Computed values

hydroxylated hexagonal La2O3(0001) surface at a coverage of 10.0 OH nm⁻², Al atom (in CH3AlCl; bonded to C and Cl, and to 2 O of the surface) of the adsorbed product of the step O-H* + AlMe2Cl → O-AlMeCl* + CH4, coverage 0.83 × 10¹⁴ cm⁻²
functional: PBEsol ΔSCF on r²SCAN+rVV10 geometries
remark: not checked against measurements; one of several forms of this termination; the surface is metastable, as it has a lower form; the product may have lower forms; a little less sure, as it converged slowly
chemical shift of the aluminum 2p3/2 binding energy relative to aluminum bound to 2 C and Cl in vapour-phase dimethylaluminium chloride: -3.33 eV